According to PBEsol, TaV4Si3 (space group I4/mcm) has an average volume per atom of 13.5 Å³/atom. At the AM05 level, ZrPdTe2S2 (space group P2/m) shows a density of electronic states g(E) within roughly 0.2 eV on either side of the Fermi level of 0.322 states/eV per atom. At the PBE level, InGaAlN3 (space group Cc) (+0.8% uniaxial strain along [010]) shows a d_max from Ga to its first coordination shell of 1.985 Å and an average lateral strain of -0.205 %. According to WC, LaTiO2Te (space group P4/mmm) has a density of electronic states g(E) within roughly 0.2 eV on either side of the Fermi level of 0.437 states/eV per atom. According to PBEsol, InGa2AlSb4 (space group R3m) (-1% uniaxial strain along [11-20]) has a unit-cell edge length c of 43.27 Å, a density ρ of 5.297 g/cm3, a ⟨dNN⟩ of 2.670 Å, a shortest Ga–neighbor distance in the first coordination shell of 2.649 Å, a d_max from Ga to its first coordination shell of 2.680 Å and an average lateral strain of 0.261 %. According to PBEsol, ordered AlP0.875As0.125 (space group Cm) has a density ρ of 2.468 g/cm3, a ⟨dNN⟩ of 2.319 Å, a length of lattice vector a of 13.35 Å, a b of 3.872 Å, a unit-cell edge length c of 13.41 Å and a lattice angle β of the conventional cell of 99.64 °. According to PBE, ordered Zr1.5Ti0.5N (space group Pm) has a density ρ of 6.372 g/cm3 and a ⟨dNN⟩ of 2.189 Å. At the PBE level, ordered W0.5Mo0.5S2 (space group P-6m2) (remark: doubtful: it includes the strain energy of another functional's geometry) shows an enthalpy of formation of -0.91 eV/atom. At the PBE level, Y2ScInN4 (space group R-3m) (+2% biaxial strain in the (10-10) plane) shows a harmonic mean of the directional hole effective masses of 0.439 m₀, a strain energy of 10.67 meV/atom and an avg. in-plane stress (+ = tension) of 6.206 GPa. At the PBEsol0 level, ordered Ge0.125Si0.875 (space group P-43m) shows a calculated direct band gap of 1.544 eV. According to SevenNet-0 (machine-learned potential), Zr7P4O8 (space group P-1) (+1.5% uniaxial strain along [010]) has a strain energy of 0.603 meV/atom and a σ (uniaxial, tension positive) of 0.787 GPa. According to PBEsol, Li2Au3Cl6 (space group C2/m) (remark: doubtful: the average over energy may be far from the value at the Fermi level itself, and can even change the other way) has a density of electronic states g(E) within roughly 0.4 eV on either side of the Fermi level of 0.368 states/eV per atom. At the revPBE level, Pb2LaTaO6 (space group C2/m) (on the lattice of Ba2LaTaO6) shows a harmonic mean of the directional hole effective masses of 0.900 m₀. At the PBEsol level, PbMgS2 (space group R3m) shows a harmonic mean of the directional hole effective masses of 0.724 m₀. At the PBEsol level, a 2D sheet of CrMoO6 (-1% biaxial strain in its plane) (remark: doubtful) shows an electron affinity (EA) of 7.36 eV. According to PBE, Ni9Ga3C (space group P4/mmm) (+1.5% biaxial strain in the (001) plane) has a length of lattice vector a of 3.778 Å, a unit-cell edge length c of 10.39 Å, a density ρ of 8.388 g/cm3, a ⟨dNN⟩ of 2.250 Å, a shortest Ni–neighbor distance in the first coordination shell of 1.843 Å and a d_max from Ni to its first coordination shell of 2.672 Å.